bixbyite-In2O3(001)/a-Al2O3 heterostructure, O vacancy (charge +2; 1.9 Å into the amorphous Al2O3 from the interface; nearest its centre are O at 1.9 Å, Al at 1.9 Å and O at 2.1 Å) in a stack; PBEsol on HSE06 geometries (remark: atoms' shifts narrowly missed their lab check; one small model of the interface; includes a wider rearrangement of the stack); initial-state Al 2p binding-energy shift caused by the defect (one atom 2.7 Å from the defect's centre): 0.32 eV; initial-state O 1s binding-energy shift caused by the defect (one atom 2.8 Å from the defect's centre): 0.20 eV; initial-state O 1s binding-energy shift caused by the defect (one atom 2.9 Å from the defect's centre): -1.33 eV; initial-state O 1s binding-energy shift caused by the defect (one atom 3.1 Å from the defect's centre): 0.51 eV; initial-state O 1s binding-energy shift caused by the defect (one atom 3.2 Å from the defect's centre, the lower in value of 2 sorts there): 1.03 eV; initial-state O 1s binding-energy shift caused by the defect (one atom 3.2 Å from the defect's centre, the higher in value of 2 sorts there): 1.12 eV